When Cu3PO4 (#164) is calculated with r2SCAN+rVV10, the ρ_calc is 5.36 g/cm³, the decomposition energy ΔE_d (compound minus competing phases) is 104 meV per atom and the E_coh is 4.70 eV atom⁻¹.

We ran r²SCAN on MgNiO3 (#148) and found that its ρ_calc is 4.69 g/cm³, its decomposition energy ΔE_d (compound minus competing phases) is 16 meV per atom and its E_coh is 4.72 eV atom⁻¹.

We ran r2SCAN+rVV10 on Mo3Ga3Si2As (#5) and found that its ρ_calc is 8.05 g/cm³, its decomposition energy ΔE_d (compound minus competing phases) is 94 meV per atom, its E_coh is 4.69 eV atom⁻¹ and its density of states at the Fermi energy is 0.48 per eV per atom.

When Ni17O16 (#160) is calculated with r²SCAN, the ρ_calc is 6.79 g/cm³, the decomposition energy ΔE_d (compound minus competing phases) is 177 meV per atom and the E_coh is 4.73 eV atom⁻¹.

We ran r²SCAN on NaHf3TaC3Se2 (#160) and found that its ρ_calc is 10.17 g/cm³, its decomposition energy ΔE_d (compound minus competing phases) is 86 meV per atom, its E_coh is 6.72 eV atom⁻¹ and its density of states at the Fermi energy is 0.15 per eV per atom.

We ran r²SCAN on GeO2 (I4/m) and found that its ρ_calc is 5.10 g/cm³, its decomposition energy ΔE_d (compound minus competing phases) is 67 meV per atom and its E_coh is 4.94 eV atom⁻¹. In the lab, GeO2 (rutile, P42/mnm) shows a density of 6.28 g/cm³ (298 K). In the lab, GeO2 (tetragonal, P42/mnm) shows a cohesive energy of 4.9919 eV per atom (0 K).

We ran r²SCAN on B16C9N13 (#147) and found that its ρ_calc is 2.09 g/cm³, its decomposition energy ΔE_d (compound minus competing phases) is 70 meV per atom and its E_coh is 6.93 eV atom⁻¹.

We ran r²SCAN on cubic GaAs and found that its ρ_calc is 5.28 g/cm³, its decomposition energy ΔE_d (compound minus competing phases) is -454 meV per atom and its E_coh is 3.31 eV atom⁻¹. Experimentally, it has a density of 5.3 g/cm³ (298 K) and a cohesive energy of 146 kcal/mol (ZnS type, atomization enthalpy at 298 K, thermochemical cycle).

When CdZnGa4Se4S4 (#111) is calculated with r²SCAN, the ρ_calc is 4.58 g/cm³, the decomposition energy ΔE_d (compound minus competing phases) is 35 meV per atom and the E_coh is 3.34 eV atom⁻¹.

We ran r²SCAN on Y5Hf3N8 (#123) and found that its ρ_calc is 8.51 g/cm³, its E_coh is 6.80 eV atom⁻¹ and its density of states at the Fermi energy is 0.189 per eV per atom.

We ran r²SCAN on ScZr2C3 (#12) and found that its ρ_calc is 5.62 g/cm³, its decomposition energy ΔE_d (compound minus competing phases) is 78 meV per atom, its E_coh is 7.16 eV atom⁻¹ and its density of states at the Fermi energy is 0.35 per eV per atom.

We ran r2SCAN+rVV10 on Na8Si(SO4)6 (#147) and found that its ρ_calc is 2.68 g/cm³, its decomposition energy ΔE_d (compound minus competing phases) is 32 meV per atom and its E_coh is 4.50 eV atom⁻¹.

When cubic BAs (#216) is calculated with r²SCAN, the ρ_calc is 5.20 g/cm³, the decomposition energy ΔE_d (compound minus competing phases) is 19 meV per atom and the E_coh is 4.63 eV atom⁻¹. In the lab, it shows a density of 5.22 g/cm³.

When KIr2ZnGe2 (#129) is calculated with r2SCAN+rVV10, the ρ_calc is 8.75 g/cm³, the decomposition energy ΔE_d (compound minus competing phases) is 227 meV per atom, the E_coh is 4.42 eV atom⁻¹ and the density of states at the Fermi energy is 0.36 per eV per atom.

When Mn23O42(AsO4)2 (R-3) is calculated with r2SCAN+U+rVV10, the ρ_calc is 3.95 g/cm³ and the decomposition energy ΔE_d (compound minus competing phases) is 109 meV per atom.

We ran r²SCAN on Cu3N (#221) and found that its ρ_calc is 6.25 g/cm³ and its E_coh is 3.88 eV atom⁻¹. In experiments on Cu3N (Pm-3m), the density is 6.1 g/cm³ (anti-ReO3).